First-principles data

HSE06 gives F on O's site next to a vacancy of O in alpha-quartz GeO2 (P3121) (charge 0, spin 1/2, about C1 symmetry, nucleus: Ge with 3 O at 1.78 to 1.79 Å, with the most spin) (remark: this charge is never the stable one; the isotropic part lacks core polarization) a smallest-magnitude principal value of the ⁷³Ge hyperfine tensor of -528 MHz, a ⁷³Ge hyperfine principal value A2 (ordered by magnitude) of -528 MHz and a ⁷³Ge A-tensor eigenvalue of largest magnitude of -564 MHz.
HSE06 predicts that the antimony-vacancy pair (Sb_{Ge}–V_{Ge}) in Ge (germanium) (at the measured lattice, charge -2, spin 1/2, about Cs symmetry, nucleus: Ge with 4 Ge at 2.45 to 2.49 Å, 4.3 Å from the atom with the most spin, mean of 2 alike) (remark: probably depends on the cell's size; the isotropic part lacks core polarization) has a smallest-magnitude principal value of the ⁷³Ge hyperfine tensor of -5.66 MHz, a ⁷³Ge hyperfine principal value A2 (ordered by magnitude) of -5.92 MHz and a ⁷³Ge A-tensor eigenvalue of largest magnitude of -12.2 MHz.